Computed values

- polar Pca2₁ ZrO2 with cation-site fractions of 3.12% Sr and 3.12% W, stress-free, one quasi-random Zr30SrWO64 cell, uniform polarization reversal with the polar and spacer layers swapping roles: DFT (PBEsol) (remark: not checked against measurements) barrier height for polarization switching 31.8 meV per formula unit, total energy change on polarization reversal with the dopant configuration frozen 0.4 meV per formula unit, spontaneous polarization P_s (half the switched charge along c) 53.1 μC/cm2
- Hf0.5Zr0.5O2 in space group Pca2₁ (No. 29), (011) film at +2% biaxial strain, one quasi-random Hf16Zr16O64 cell, lowest unconstrained path found for polarization reversal in 32 formula units: HSE06 on r2SCAN+rVV10 geometries (remark: not checked against measurements) barrier height for polarization switching 29.7 meV per formula unit
- polar orthorhombic (Pca21) ZrO2 with Si on 3.12% of the cation sites and Ce on 3.12% of the cation sites, stress-free, one quasi-random Zr30SiCeO64 cell, uniform polarization reversal through the tetragonal structure: DFT (r2SCAN) (remark: not checked against measurements; probably an upper bound) barrier height for polarization switching 4.3 meV per formula unit
- polar orthorhombic (Pca21) HfO2 with Y on 12.5% of the cation sites and compensating vacancies on 3.12% of the O sites, (001) film at -2% biaxial strain, one quasi-random Hf28Y4O62 cell, uniform polarization reversal with oxygen crossing the cation planes, through Pbcm: r2SCAN+rVV10 (remark: not checked against measurements) barrier height for polarization switching 195.3 meV per formula unit, total energy change on polarization reversal with the dopant configuration frozen 23.1 meV per formula unit, spontaneous polarization P_s (half the switched charge along c) 71.3 μC/cm2
- polar orthorhombic (Pca21) HfO2 with Sn on 6.25% of the cation sites, (001) film at -2% biaxial strain, one quasi-random Hf30Sn2O64 cell, uniform polarization reversal with oxygen crossing the cation planes, through Pbcm: HSE06 on r2SCAN+rVV10 geometries (remark: not checked against measurements) barrier height for polarization switching 163.2 meV per formula unit
- polar orthorhombic (Pca21) Hf0.5Zr0.5O2 with Lu on 6.25% of the cation sites and compensating vacancies on 1.56% of the O sites, (001) film at +2% biaxial strain, one quasi-random Hf15Zr15Lu2O63 cell, lowest unconstrained path found for polarization reversal in 32 formula units: DFT (PBEsol) (remark: not checked against measurements; the path passes a structure below both polar states) barrier height for polarization switching 10.6 meV per formula unit
- polar Pca2₁ HfO2 with cation-site fractions of 3.12% Ca and 6.25% Nb, stress-free, one quasi-random Hf29Nb2CaO64 cell, uniform polarization reversal with oxygen crossing the cation planes, through Pbcm: DFT (r2SCAN) (remark: not checked against measurements) barrier height for polarization switching 171.7 meV per formula unit, total energy change on polarization reversal with the dopant configuration frozen -0.8 meV per formula unit, spontaneous polarization P_s (half the switched charge along c) 69.1 μC/cm2
- polar orthorhombic (Pca21) HfO2 with Ti on 6.25% of the cation sites, (001) film at +2% biaxial strain, one quasi-random Hf30Ti2O64 cell, uniform polarization reversal with the polar and spacer layers swapping roles: r2SCAN+rVV10 (remark: not checked against measurements; the path passes a structure below both polar states; probably an upper bound) barrier height for polarization switching 9.9 meV per formula unit
- polar orthorhombic (Pca21) HfO2 with In on 6.25% of the cation sites and compensating vacancies on 1.56% of the O sites, (001) film at +2% biaxial strain, one quasi-random Hf30In2O63 cell, uniform polarization reversal with oxygen crossing the cation planes, through Pbcm: DFT (LDA) (remark: not checked against measurements) barrier height for polarization switching 172.5 meV per formula unit, total energy change on polarization reversal with the dopant configuration frozen 13.0 meV per formula unit, spontaneous polarization P_s (half the switched charge along c) 68.5 μC/cm2
- cation–anion codoped Pca2₁ Hf0.5Zr0.5O2 (Al on 6.25% of cation sites, Cl on 3.12% of anion sites), stress-free, one quasi-random Hf15Zr15Al2O62Cl2 cell, uniform polarization reversal with oxygen crossing the cation planes, through Pbcm: DFT (r2SCAN) (remark: not checked against measurements) barrier height for polarization switching 149.5 meV per formula unit, total energy change on polarization reversal with the dopant configuration frozen 0.0 meV per formula unit, spontaneous polarization P_s (half the switched charge along c) 76.4 μC/cm2
- wurtzite ZnS doped with 25% Ca on the cation sites, stress-free, one quasi-random Zn36Ca12S48 cell, uniform polarization reversal through the layered hexagonal structure: DFT (PBEsol) (remark: not checked against measurements) barrier height for polarization switching 190.3 meV per formula unit, total energy change on polarization reversal with the dopant configuration frozen 6.6 meV per formula unit, spontaneous polarization P_s (half the switched charge along c) 54.5 μC/cm2
- cation–anion codoped Pca2₁ ZrO2 (Sc on 6.25% of cation sites, H on 3.12% of anion sites), stress-free, one quasi-random Zr30Sc2O62H2 cell, lowest unconstrained path found for polarization reversal in 32 formula units: HSE06 on r2SCAN+rVV10 geometries (remark: not checked against measurements; its saddle is one of uniform reversal) barrier height for polarization switching 39.4 meV per formula unit